crystal & symmetry & method & remark & energy of mixing from BaO2 and SrO2 in the I4/mmm structure [meV/atom] \\
\hline
orthorhombic Ba3SrO8 & Immm, orthorhombic & r²SCAN+D3(BJ) & doubtful: it includes the strain energy of another functional's geometry & 14.57 \\
orthorhombic BaSr3O8 & Immm, orthorhombic & RPA@r²SCAN & doubtful: the cell and its end members may not have kept one structure & 24.08 \\